Simulation summary

When an adsorbed H atom on the Al-terminated Al3Ti(110) surface precovered with 8.6 I atoms/nm² (1.4 nm² cell) is calculated with r2SCAN+rVV10//rev-vdW-DF2 (remark: the same calculation in rev-vdW-DF2 missed its lab check on clean surfaces; the surface itself rearranges; the layer rearranges into a lower form than its reference; an adsorbed state may be short-lived; the search may have missed a lower arrangement of the layer; may include a further rebuilding of the surface), the formation energy E_f with respect to gaseous H2 is -0.34 eV and the coverage-induced change in adsorption energy from the clean surface (positive if weaker) is -0.16 eV.

We ran LAK on r2SCAN geometries on a Ga atom (bonded to 5 O; 3.36 Å from the defect) at interstitial H (charge -1; as H on metal; nearest metals Ga at 1.5 Å, Ga at 2.2 Å, Ga at 2.6 Å, Ga at 3.2 Å and Ga at 3.3 Å) in amorphous In-Ga mixed oxide with a molar In-to-Ga ratio of 1:5 (remark: such values missed their lab check; a learned potential made the glass; usually not the lowest form at this charge) and found that its ⁷¹Ga QCC (C_Q) is 18.2 MHz.

When SiH2Cl2(ads) on clean Nb(110) (coverage 0.81 per nm², intact) is calculated with r2SCAN+rVV10 (remark: at best metastable, as a reacted form is lower in r2SCAN+rVV10), the substrate deformation energy E_def,sub is 0.40 eV, the adsorbate deformation energy is 2.51 eV, the interaction energy (E_int) of the distorted fragments, adsorbate and surface is -5.29 eV, the ΔEc,nl on adsorption (nonlocal dispersion term) is -0.41 eV, the zero-point energy change upon adsorption (ΔZPE) is -0.04 eV and the highest normal-mode wavenumber of the adsorbate in the harmonic approximation is 1416 cm⁻¹.

We ran r2SCAN+rVV10 on NaCl-type ZnO with 8.33% Li and 8.33% Y substitution on the cation sublattice (stress-free, one quasi-random Zn40Li4Y4O48 cell) (remark: not checked against measurements) and found that its a is 4.304 Å.

We ran rev-vdW-DF2 on the band of the torsion of SH2 bonded to Zn (one mode per cell) at the reacting site after the step S-H* + MoO2Cl2 → S-MoO2Cl* + HCl on zinc-blende ZnS(110), with one H2S for each top Zn, a third of them split into SH and H (1.2 nm² cell) (remark: not checked against measurements; the product may have lower forms; less sure, as it couples to atoms that were held) and found that its IR intensity per cell with the field normal to the surface is 1.3 km/mol.

We ran RPBE//r2SCAN+rVV10 on the removal of one surface atom as AuI3(g) on initially bare Au(100), after adsorbing 5.9 I per nm² (1.34 nm² cell) (remark: not checked against measurements; an upper bound) and found that its E_removal (easiest site found, any ligands from the surface) is 1.08 eV.

We ran DD-r2SCAN on the Al(Si)-C(i) associate in Si-I (net spin 1 μB at charge 0 and 0 μB at charge -1, in a metastable form at charge -1) and found that its configuration-coordinate difference ΔQ between the q = 0 and q = -1 equilibrium geometries is 0.84 amu^½ Å and its ΔR_max between charge states 0 and -1 is 0.08 Å.

We ran HSE06 on r2SCAN geometries on an O atom (bonded to 1 In and 2 Ga; 3.69 Å from the defect) at interstitial H (charge +1; as a hydroxyl; nearest metals Ga at 2.3 Å, Ga at 2.4 Å, In at 2.8 Å, Ga at 3.0 Å and Ga at 3.0 Å) in amorphous In-Ga mixed oxide with a molar In-to-Ga ratio of 1:2 (remark: such values missed their lab check; a learned potential made the glass) and found that its NQCC C_Q for ¹⁷O is 5.54 MHz.

We ran finite-field PBEsol on those unreacted N-H bonds that were held in place (15 per cell) around the step N-HfCl(NH2)2* + NH3 → N-Hf(NH2)3* + HCl (earlier: HfCl4 binds at N-H and loses Cl as HCl, then NH3 replaces the grafted group's Cl with NH2, releasing HCl (twice)) on β-Si3N4(0001) functionalized with NH2 at 6.0/nm² and NH at 6.0/nm² (1.5 nm² cell) (remark: not checked against measurements; the product may have lower forms; each bond is taken as a local mode) and found that its ΣI_IR of their stretches (after the step, E ∥ surface normal) is 148 km/mol.

We ran r2SCAN+rVV10 with HSE06 band edges on the point defect Ir(As) in alpha-As2Te3 (C2/m, no. 12) (on the 4i site with 6 Te neighbours at a mean 2.87 Å, in the growth that favours it most, with chemical potentials relative to the elements of -1.91 eV for Ir and -0.02 eV for As) (remark: a lower state may be missing; not checked against measurements) and found that its formation energy in the 0 charge state with the Fermi level at the valence band maximum is 1.08 eV, its formation energy in the -2 charge state with the Fermi level at the valence band maximum is 2.67 eV and its formation energy (EF = Eg/2) is 1.08 eV.

We ran r2SCAN ΔSCF on r2SCAN+rVV10 geometries on an F atom (bonded to Zr of the surface) of intact adsorbed ClF3 on hydroxyl-covered monoclinic ZrO2(-111) with a bridging OH density of 4.5 × 10¹⁴ cm⁻² (coverage 0.75 per nm²) (remark: its lab check passed, but had no case like this; at best metastable, as a reacted form is lower) and found that its EB(F 1s) (adsorbate-free surface E_vac = 0, calibrated to one experimental line) is 688.78 eV.

When the etch step (*O)3Si(OH) + HCl(g) → (*O)3SiCl + H2O(g) (HCl replacing OH) on amorphous SiO2 surface bearing 1.4 free OH groups per square nanometer (at the Si that starts bonded to O at 1.62, O at 1.64, O at 1.64 and O at 1.66 Å, whose 1.62 Å bond breaks, 1.45 nm² cell) is calculated with HSE06-D3(BJ)//r2SCAN+rVV10 with a ωB97M-V cluster correction (remark: r2SCAN+rVV10 missed its lab check on barriers; one patch of a glass that a learned potential made; one site of one small amorphous model; other bonds change too; the surface is metastable, as it has a lower form), the intrinsic activation barrier (referenced to the adsorbed reactants) is 1.29 eV and the overall Ea (max. rise from any state to a later one, incl. desorption) is 1.29 eV.

When the point defect Mo(i) in zinc-blende GaAs (net spin 2 μB at charge +2 and 1 μB at charge +1) is calculated with hybrid DFT (HSE06) (remark: such values missed their lab check), the relaxation energy in charge state +2, from the equilibrium geometry of charge state +1 is 0.16 eV, the Huang–Rhys factor on the q = +2 potential energy surface, starting from the q = +1 structure is 11, the effective phonon energy ħΩ in charge state +2, along the +2/+1 configuration coordinate is 13 meV, the relaxation energy in charge state +1, from the equilibrium geometry of charge state +2 is 0.16 eV, the Huang–Rhys factor on the q = +1 potential energy surface, starting from the q = +2 structure is 11 and the effective phonon energy ħΩ in charge state +1, along the +2/+1 configuration coordinate is 14 meV.

When the point defect Re(Al) in CuAu-I GaAlAs2 (an ordered alloy) is calculated with hybrid DFT (HSE06), the nearest-neighbor Re-As distance (charge state +2) is 2.39 Å, the displacement of Re from the lattice site in charge state +2 is 0.03 Å, the nearest-neighbor Re-As distance (charge state +1) is 2.39 Å, the displacement of Re from the lattice site in charge state +1 is 0.02 Å, the nearest-neighbor Re-As distance (charge state 0) is 2.39 Å and the displacement of Re from the lattice site in charge state 0 is 0.01 Å.

When Rh_Ta defect at a depth of 0.6 Å in N-terminated ε-TaN(10-11) is calculated with r2SCAN+rVV10 on rescaled rev-vdW-DF2 geometries (remark: the same calculation in rev-vdW-DF2 missed its lab check on pure metals; reference state: metastable, as a structure with a displaced host atom lies lower), the ΔE_seg (this site minus the equivalent site at 3.7 Å depth) is -2.82 eV.

When the third intermediate along the aqueous HF etching pathway of ZrO2, modeled as Zr-O bond cleavage in the Zr(OH)3-OZr(OH)3 cluster (4 further explicit waters, etchant at 1 mol/L, a path on which the metal first binds the new group; at this point: with the bond whole and a new group other than water on the metal) is calculated with B3LYP-D4/C-PCM, the length of the Zr–O bond to the leaving group is 2.427 Å, the new Zr–F bond length is 2.022 Å and the angle of the new bond relative to the bond to the leaving group is 76 degrees.